| compound | symmetry | case | method | remark | γ_surf [J m-2] |
|---|---|---|---|---|---|
| SrRhO3 | Pnma | (001) surface | DFT-r2SCAN | - | 1.24 |
| MoTa3C4 (100) surface | Pm-3m, No. 221 | - | DFT-r2SCAN | - | 1.57 |
| Rb3Cs8O4 (0001) surface | P-3m1, No. 164 | - | r²SCAN+rVV10 | - | 0.06 |
| ZrB12 (211) surface | Fm-3m, No. 225 | - | DFT-r2SCAN | - | 3.00 |
| CdAgRbTe2 (102) surface | Pnma, No. 62 | - | r²SCAN+rVV10 | - | 0.38 |
| TiZr3Pb4O12 (120) surface | P2_1, No. 4 | - | DFT-r2SCAN | - | 0.93 |
| HfTa2ReOsB2 | Amm2 | (111) surface | DFT-r2SCAN | - | 3.04 |
| FeTiSb (210) surface | F-43m, No. 216 | - | DFT-r2SCAN | - | 1.64 |
| Li2SiSb (101) surface | P4/mmm, No. 123 | - | DFT-r2SCAN | - | 0.45 |
| TiPt2O6 (111) surface | P2_12_12, No. 18 | - | r²SCAN+U | may be polar | 1.65 |
| NbTeI3 (100) surface | P2/c, No. 13 | - | r²SCAN+rVV10 | - | 0.15 |
| Ta2SiO6 | P42/mnm | (110) surface | DFT-r2SCAN | - | 1.43 |
| MgCd2PI3 | Pm | (010) surface | r²SCAN+rVV10 | - | 0.39 |
| Bi2Mg2Ac (0001) surface | P-3m1, No. 164 | - | r²SCAN+rVV10 | - | 0.58 |
| SnZnCu2SeS3 (01-1) surface | P1, No. 1 | - | DFT-r2SCAN | - | 0.45 |
| WReSi2 | P-6m2 | (11-23) surface | DFT-r2SCAN | - | 2.57 |